{"compound": "ordered HgS0.5Se0.25Te0.25", "space_group": "P1, triclinic", "system": "P1 order with 58% unlike pairs", "method": "HSEsol", "remark": "doubtful: it includes the strain energy of another functional's geometry", "total energy with respect to the Cm configuration with 46% unlike-atom pairs [meV/atom]": -5.059}
{"compound": "ordered AlP0.375As0.625", "space_group": "Cm, monoclinic", "system": "Cm order with 33% unlike pairs", "method": "GFN1-xTB (tight binding)", "total energy with respect to the Cm configuration with 46% unlike-atom pairs [meV/atom]": 4.177}